DFT results

gas-phase reaction AlCl3(py) → AlCl3 + pyridine, py: pyridine; a collision-limit estimate on ωB97M-V//PBE0-D3(BJ) (remark: not checked against measurements); upper bound on log10(k∞/s⁻¹) at 200 °C: -0.7; upper bound on log10(k∞/s⁻¹) at 300 °C: 2.6; upper bound on log10(k∞/s⁻¹) at 400 °C: 4.9
gas-phase reaction MoCp2H2 → MoCp2H + H; a collision-limit estimate on PBE0-D3(BJ) (remark: not checked against measurements); upper bound on log10(k∞/s⁻¹) at 200 °C: -12.6; upper bound on log10(k∞/s⁻¹) at 300 °C: -7.4; upper bound on log10(k∞/s⁻¹) at 400 °C: -3.8
gas-phase reaction P(tBu)3 → P(tBu)2 + tBu; a collision-limit estimate on PBE0-D3(BJ) (remark: not checked against measurements); upper bound on log10(k∞/s⁻¹) at 200 °C: -0.6; upper bound on log10(k∞/s⁻¹) at 300 °C: 3.3; upper bound on log10(k∞/s⁻¹) at 400 °C: 6.0
the gas-phase reaction [GaMe2(OEt)]2 → 2 GaMe2(OEt); a collision-limit estimate on PBE0-D3(BJ) (remark: not checked against measurements); upper bound on log10(k∞/s⁻¹) at 200 °C: 0.3; upper bound on log10(k∞/s⁻¹) at 300 °C: 3.8; upper bound on log10(k∞/s⁻¹) at 400 °C: 6.2
gas-phase reaction TiF2 → TiF + F; a collision-limit estimate on r²SCAN-D4//PBE0-D3(BJ) (remark: not checked against measurements); upper bound on log10(k∞/s⁻¹) at 200 °C: -52.5; upper bound on log10(k∞/s⁻¹) at 300 °C: -40.5; upper bound on log10(k∞/s⁻¹) at 400 °C: -32.1
gas-phase reaction [Sn(OiPr)2]2 → 2 Sn(OiPr)2; a collision-limit estimate on ωB97M-V//PBE0-D3(BJ) (remark: not checked against measurements); upper bound on log10(k∞/s⁻¹) at 200 °C: 1.9; upper bound on log10(k∞/s⁻¹) at 300 °C: 5.3; upper bound on log10(k∞/s⁻¹) at 400 °C: 7.6
gas-phase reaction GaH2(OEt) → GaH(OEt) + H; a collision-limit estimate on ωB97M-V//PBE0-D3(BJ) (remark: not checked against measurements); upper bound on log10(k∞/s⁻¹) at 200 °C: -19.8; upper bound on log10(k∞/s⁻¹) at 300 °C: -13.4; upper bound on log10(k∞/s⁻¹) at 400 °C: -8.9
gas-phase reaction Si(OMe)4 → Si(OMe)3 + OMe; a collision-limit estimate on PBE0-D3(BJ) (remark: not checked against measurements); upper bound on log10(k∞/s⁻¹) at 200 °C: -34.0; upper bound on log10(k∞/s⁻¹) at 300 °C: -24.7; upper bound on log10(k∞/s⁻¹) at 400 °C: -18.1
the gas-phase reaction SbI2 → SbI + I; a collision-limit estimate on r²SCAN-D4//PBE0-D3(BJ) (remark: not checked against measurements); upper bound on log10(k∞/s⁻¹) at 200 °C: -7.1; upper bound on log10(k∞/s⁻¹) at 300 °C: -3.2; upper bound on log10(k∞/s⁻¹) at 400 °C: -0.4
the gas-phase reaction AlCl2(NCO) → AlCl2 + NCO; a collision-limit estimate on r²SCAN-D4//PBE0-D3(BJ) (remark: not checked against measurements); upper bound on log10(k∞/s⁻¹) at 200 °C: -34.9; upper bound on log10(k∞/s⁻¹) at 300 °C: -25.6; upper bound on log10(k∞/s⁻¹) at 400 °C: -19.0
gas-phase reaction GeH3(NEt2) → GeH3 + NEt2; a collision-limit estimate on ωB97M-V//PBE0-D3(BJ) (remark: not checked against measurements); upper bound on log10(k∞/s⁻¹) at 200 °C: -12.8; upper bound on log10(k∞/s⁻¹) at 300 °C: -7.3; upper bound on log10(k∞/s⁻¹) at 400 °C: -3.5
gas-phase reaction Ta(iPr)F4 → TaF4 + iPr; a collision-limit estimate on ωB97M-V//PBE0-D3(BJ) (remark: not checked against measurements); upper bound on log10(k∞/s⁻¹) at 200 °C: -9.2; upper bound on log10(k∞/s⁻¹) at 300 °C: -4.2; upper bound on log10(k∞/s⁻¹) at 400 °C: -0.8
gas-phase reaction InMe3(thf) → InMe3 + THF, thf: tetrahydrofuran; a collision-limit estimate on r²SCAN-D4//PBE0-D3(BJ) (remark: not checked against measurements); upper bound on log10(k∞/s⁻¹) at 200 °C: 11.9; upper bound on log10(k∞/s⁻¹) at 300 °C: 13.0
the gas-phase reaction NbCl4(NCO) → NbCl4 + NCO; a collision-limit estimate on ωB97M-V//PBE0-D3(BJ) (remark: not checked against measurements); upper bound on log10(k∞/s⁻¹) at 200 °C: -12.6; upper bound on log10(k∞/s⁻¹) at 300 °C: -7.1; upper bound on log10(k∞/s⁻¹) at 400 °C: -3.2
gas-phase reaction Fe(CO)4(NH3) → Fe(CO)4 + NH3; a collision-limit estimate on PBE0-D3(BJ) (remark: not checked against measurements; a ground state's spin is unsure); upper bound on log10(k∞/s⁻¹) at 200 °C: 8.8; upper bound on log10(k∞/s⁻¹) at 300 °C: 10.6; upper bound on log10(k∞/s⁻¹) at 400 °C: 11.8
the gas-phase reaction P(SH)3 → P(SH)2 + SH; a collision-limit estimate on ωB97M(2)//PBE0-D3(BJ) (remark: not checked against measurements); upper bound on log10(k∞/s⁻¹) at 200 °C: -10.2; upper bound on log10(k∞/s⁻¹) at 300 °C: -5.3; upper bound on log10(k∞/s⁻¹) at 400 °C: -1.8
the gas-phase reaction Zn(iPr-amd)2 → Zn(iPr-amd) + iPr-amd, iPr-amd: N,N'-diisopropylacetamidinato; a collision-limit estimate on ωB97M(2)//PBE0-D3(BJ) (remark: not checked against measurements); upper bound on log10(k∞/s⁻¹) at 200 °C: -21.2; upper bound on log10(k∞/s⁻¹) at 300 °C: -13.7; upper bound on log10(k∞/s⁻¹) at 400 °C: -8.4
the gas-phase reaction BCl2(NEtMe) → BCl2 + NEtMe; a collision-limit estimate on ωB97M-V//PBE0-D3(BJ) (remark: not checked against measurements); upper bound on log10(k∞/s⁻¹) at 200 °C: -38.2; upper bound on log10(k∞/s⁻¹) at 300 °C: -28.1; upper bound on log10(k∞/s⁻¹) at 400 °C: -21.0
gas-phase reaction W(OEt)5 → W(OEt)4 + OEt; a collision-limit estimate on ωB97M(2)//PBE0-D3(BJ) (remark: not checked against measurements); upper bound on log10(k∞/s⁻¹) at 200 °C: -15.0; upper bound on log10(k∞/s⁻¹) at 300 °C: -8.9; upper bound on log10(k∞/s⁻¹) at 400 °C: -4.6
gas-phase reaction BiHCl2 → BiCl2 + H; a collision-limit estimate on CCSD(T)//PBE0-D3(BJ) (remark: not checked against measurements); upper bound on log10(k∞/s⁻¹) at 200 °C: -8.4; upper bound on log10(k∞/s⁻¹) at 300 °C: -4.1; upper bound on log10(k∞/s⁻¹) at 400 °C: -1.1
gas-phase reaction As(OH)3 → As(OH)2 + OH; a collision-limit estimate on ωB97M-V//PBE0-D3(BJ) (remark: not checked against measurements); upper bound on log10(k∞/s⁻¹) at 200 °C: -23.6; upper bound on log10(k∞/s⁻¹) at 300 °C: -16.3; upper bound on log10(k∞/s⁻¹) at 400 °C: -11.2
gas-phase reaction AuMe3(PF3) → AuMe3 + PF3; a collision-limit estimate on PBE0-D3(BJ) (remark: not checked against measurements); upper bound on log10(k∞/s⁻¹) at 200 °C: 5.5; upper bound on log10(k∞/s⁻¹) at 300 °C: 7.7; upper bound on log10(k∞/s⁻¹) at 400 °C: 9.3
gas-phase reaction Li(OtBu) → Li + OtBu; a collision-limit estimate on ωB97M-V//PBE0-D3(BJ) (remark: not checked against measurements); upper bound on log10(k∞/s⁻¹) at 200 °C: -25.6; upper bound on log10(k∞/s⁻¹) at 300 °C: -18.2; upper bound on log10(k∞/s⁻¹) at 400 °C: -13.0
gas-phase reaction ScCl2(OEt) → ScCl2 + OEt; a collision-limit estimate on ωB97M(2)//PBE0-D3(BJ) (remark: not checked against measurements); upper bound on log10(k∞/s⁻¹) at 200 °C: -35.8; upper bound on log10(k∞/s⁻¹) at 300 °C: -26.2; upper bound on log10(k∞/s⁻¹) at 400 °C: -19.5